First-principles data

Crystal; Case; Theory; Remark; Result
reaction H2* + Br* → HBr* + H* on Sc/Si-terminated ScSi(010) (axes c < a < b); -; optB88-vdW//rev-vdW-DF2; not checked against measurements; reaction energy E_rxn, non-interacting separate adsorbates 2.10 eV
reaction SiCl₄* → SiCl₃* + Cl* on Ni-terminated δ-Ni₂Si(100) (axes b < a < c) precovered with 2.9 PF₃ per nm²; 1.05 nm² cell; rev-vdW-DF2; not checked against measurements; reaction energy E_rxn, non-interacting separate adsorbates -1.22 eV
*SiICH₂CHCH₂ decomposition to *CH₂CHCH₂ + *SiI over the Ni/Si-terminated (010) facet of NiSi (lattice constants b < a < c); -; r2SCAN+rVV10//rev-vdW-DF2; not checked against measurements; reaction energy E_rxn, non-interacting separate adsorbates -0.02 eV
otherwise clean GaAs(110), strained by +1.5% in its plane; reaction CH3* + H* → CH4(g) (recombinative desorption) at two bonded surface atoms (Ga-CH3 and As-H), 1.39 nm² cell; r2SCAN+rVV10; not checked against measurements; "reaction energy including product desorption -0.11 eV; pre-desorption reaction energy (to adsorbed products) -0.30 eV; E_des of the gaseous product 0.19 eV"